Computed values

At the RPBE on rescaled r2SCAN geometries level, one He atom captured by the Si monovacancy in ruthenium monosilicide (RuSi) (Pm-3m) (remark: not checked against measurements) shows a log₁₀(N_vac/N_host) for a trapped He fraction of 0.5 at T = 100 °C of -58.9, a log₁₀(N_vac/N_host) for a trapped He fraction of 0.5 at T = 400 °C of -32.5 and a log₁₀(N_vac/N_host) for a trapped He fraction of 0.5 at T = 800 °C of -20.2.

At the RPBE on rescaled r2SCAN geometries level, one He atom captured by the Si monovacancy in cobalt monosilicide (CoSi) (P213) (remark: not checked against measurements) shows a log₁₀(N_vac/N_host) for a trapped He fraction of 0.5 at T = 100 °C of -50.3, a log₁₀(N_vac/N_host) for a trapped He fraction of 0.5 at T = 400 °C of -27.8 and a log₁₀(N_vac/N_host) for a trapped He fraction of 0.5 at T = 800 °C of -17.3.